Calculated properties

pristine Ru(0001), reaction [C6H6N]* + Hf(MeCp)2Me(OMe) → Me* + [C6H6N]Hf(MeCp)2(OMe)* (Hf(MeCp)2Me(OMe) = methoxo(methyl)bis(methylcyclopentadienyl)hafnium) at a full inhibitor layer of aniline (bound by aniline → C6H6N* + ½ H2; 1.9 per nm²), 1.57 nm² periodic slab model | r2SCAN+rVV10 | Bader charge of the reacting Ru atom at the transition state 0.11 e | Bader charge of the reacting N atom at the transition state -1.13 e | Bader charge of the reacting Hf atom at the transition state 2.29 e | Bader charge of the reacting C atom at the transition state -0.41 e